formula & case & theory & remark & log₁₀ of the uptake selectivity ratio, TiN(100) over SiO$_2$, at 250 °C & log₁₀ of the uptake selectivity ratio, TiN(100) over SiO$_2$, at 400 °C & log₁₀ of the uptake selectivity ratio, TiN(100) over SiO$_2$, at 550 °C \\
\hline
bare TiN(100) versus amorphous SiO$_2$ with 4.1 OH per nm² & initial uptake of MoCl5 after the inhibitor acetylacetone (enol) (100 Pa; a layer with a one-molecule gap in each cell wherever it stays), precursor at 10 Pa & transition-state theory on r2SCAN+rVV10 (no better than guessing on published processes) & this method missed its lab check on sticking probabilities; first steps on ideal surfaces, not a film's selectivity; one patch of a glass that a learned potential made; the slab has a lower form; this approach missed its lab check on selectivity; uptake on SiO2 may be too low; uptake on TiN(100) may be too high & 1.0 & 1.8 & 2.2 \\